Simulation summary

PBEsol on HSE06 geometries run on bixbyite In₂O₃ (Ia3̄, no. 206), Zr_{In}–Fᵢ center, charge +1, spin 1/2, on the In site with 6 O at a mean 2.19 Å, about C1 symmetry, nucleus: In with 6 O at 2.11 to 2.22 Å, 4.67 Å from the atom with the most spin (remark: a lower, rearranged state exists) finished: quadrupolar coupling constant CQ of ¹¹⁵In = -102 MHz, spin density integrated over the atom's Voronoi cell = 0.001 electrons
HSE06 ΔSCF on r2SCAN+rVV10 geometries run on hydroxylated m-ZrO₂(1̄11) slab with 4.5 bridge-bonded OH per nm² of surface, C atom (bonded to 3 H and S) of intact adsorbed MeSO3H, coverage 0.75 per nm² (remark: its lab check passed, but had no case like this; at best metastable, as a reacted form is lower; a bond of the surface opens) finished: C 1s binding energy (referenced to the vacuum level of the adsorbate-free surface, calibrated to one measured line) = 290.55 eV
r2SCAN ΔSCF on r2SCAN+rVV10 geometries run on (100) surface of Si₀.₅Ge₀.₅ with each dimer capped by OH at silicon and H at germanium, the groups alternating sides along the row, Ru atom (bonded to 4 O) of intact adsorbed RuO4, coverage 0.82 per nm² (remark: its lab check passed, but had no case like this; one random arrangement of the alloy; its calibration, in a metal, may not carry over; at best metastable, as a reacted form is lower; a bond of the surface opens; less sure, as electrons probably drifted into a level that the hole pulls down; functionals disagree widely; less sure for a transition metal in a compound) finished: Ru 3d5/2 binding energy (referenced to the vacuum level of the adsorbate-free surface, calibrated to one measured line) = 288.69 eV
r2SCAN molecular dynamics run on BN (F4̄3m, no. 216), N primary knock-on atom (PKA), bonded to 4 B, 184-atom cell at 0 K, kicked along [-0.08 -1 -0.75], 33° from pointing at a bonded neighbour, on a line that passes 0.4 Å from the N atom 2.5 Å ahead (remark: not checked against measurements; from the kinematics of one head-on collision with a free atom) finished: minimum hydrogen ion kinetic energy to reach the recoil threshold for any stable defect = 124 eV, minimum helium ion kinetic energy to reach the recoil threshold for any stable defect = 45.0 eV, minimum boron ion kinetic energy to reach the recoil threshold for any stable defect = 31.6 eV, minimum fluorine ion kinetic energy to reach the recoil threshold for any stable defect = 31.8 eV, minimum argon ion kinetic energy to reach the recoil threshold for any stable defect = 40.5 eV, minimum arsenic ion kinetic energy to reach the recoil threshold for any stable defect = 58.6 eV
transition-state theory on HSE06-D3(BJ)//r2SCAN+rVV10 run on hydroxylated rutile SnO₂(110) at terminal and bridging OH coverages of 4.7 and 4.7 per nm², reaction OH* + H2O2 → OOH* + H2O (surface group's replacement), 1.29 nm² cell (remark: not checked against measurements; a lower path may exist; sensitive to the slab's thickness) finished: log10(rate/s⁻¹) per free site from the gas at 1 Torr, 100 °C = -7.2, log10(rate/s⁻¹) per free site from the gas at 1 Torr, 200 °C = -5.5, log10(rate/s⁻¹) per free site from the gas at 1 Torr, 300 °C = -4.3, log10(rate/s⁻¹) per free site from the gas at 1 Torr, 400 °C = -3.5, log10 of the surface reaction rate constant in s⁻¹, starting from the adsorbed state, at 100 °C = -3.4, log10 of the surface reaction rate constant in s⁻¹, starting from the adsorbed state, at 200 °C = -0.1
LAK on r2SCAN geometries run on In-Ga-O in the amorphous phase (In:Ga at. ratio 2:1), In atom (bonded to 7 O at 2.07 to 2.47 Å), defect-free, quenched sample 8 (remark: such values missed their lab check, which had only other elements; a learned potential made the glass; the sign means little, as η is near 1) finished: ¹¹⁵In quadrupolar coupling constant C_Q = -247 MHz
RPBE//rev-vdW-DF2 run on CH3OH adsorbed on Mo/Si-terminated tetragonal MoSi2(110) (remark: the same calculation in rev-vdW-DF2 missed its lab check) finished: ΔE_ads (negative for stable adsorption) = -0.28 eV, energy of formation from CH₄(g), H₂O(g) and H₂(g) = 1.01 eV
HISS run on oxygen-vacancy–hydrogen complex near the interface of SiO₂-capped GaN(11̄00), 0.7 Å into the amorphous SiO2 from interface 1 (remark: one site in one model; the passivant doesn't stay bonded at the defect; the same calculation in HSE06 missed its lab check) finished: E(+3/+1) − EV, with EV of GaN = 0.73 eV
HSE06 run on polar orthorhombic (Pca21) Hf0.5Zr0.5O2 with N on 3.12% of the anion sites and F on 3.12% of the anion sites, stress-free, one quasi-random Hf16Zr16O60N2F2 cell, single domain, axis 1 the long one and 3 along the polarization as counted from fluorite (remark: not checked against measurements) finished: piezoelectric stress constant e33 = -1.07 C m⁻², piezoelectric stress constant e31 = -1.81 C m⁻², piezoelectric stress constant e32 = -1.46 C m⁻², piezoelectric stress constant e15 = -0.32 C m⁻², piezoelectric stress constant e24 = 0.53 C m⁻²
r2SCAN on HSE06 geometries run on HfZrO₄ (hafnium zirconium oxide) (Pc, no. 7), Y_{Hf}–Y_{Zr} center, polar orthorhombic phase, Hf and Zr in alternate (001) planes, charge -1, spin 1/2, about C1 symmetry, nucleus: Y with 8 O at 2.15 to 2.98 Å, part of the defect, 2.38 Å from the atom with the most spin (remark: this charge is never the stable one) finished: spin density integrated over the atom's Voronoi cell = -0.002 electrons
LAK on r2SCAN geometries run on amorphous mixed oxide of indium, gallium and zinc in the atomic proportions 1:4:1, O atom (bonded to 1 In and 2 Ga; 3.78 Å from the defect) at an O vacancy (charge 0; the missing O was bonded to 3 Ga; nearest metals Ga at 1.5 Å, Ga at 1.6 Å, Ga at 2.6 Å, Ga at 3.5 Å and Zn at 3.5 Å) (remark: such values missed their lab check; a learned potential made the glass) finished: ¹⁷O quadrupole coupling C_Q (eQV_zz/h) = 4.55 MHz
HSE06 run on GaN (gallium nitride), point defect K_{Ga}, charge 0, spin 1, about Cs symmetry, nucleus: Ga with 4 N at 1.94 to 2.00 Å, 4.95 Å from the atom with the most spin (remark: the isotropic part lacks core polarization) finished: ⁶⁹Ga A-tensor eigenvalue of least magnitude = -3.27 MHz, intermediate-magnitude principal value of the ⁶⁹Ga hyperfine tensor = -3.72 MHz, largest-magnitude principal value of the ⁶⁹Ga hyperfine tensor = -3.77 MHz